Calculated properties

## hydroxylated cubic bixbyite In₂O₃(111) (3.4 bridging OH/nm²), surface In atom (bonded to 5 O, and to O of the adsorbate; 1.4 Å below the adsorbate-free surface's top heavy atom; one of 2 alike) beside the adsorbed product of the step OH* + AcOH → OAc* + H2O, θ = 0.56 nm⁻²
PBEsol ΔSCF on r²SCAN+rVV10 geometries results
remark: the product may have lower forms
binding energy offset of the indium 3d5/2 photoemission peak from the substrate's own peak: 0.12 eV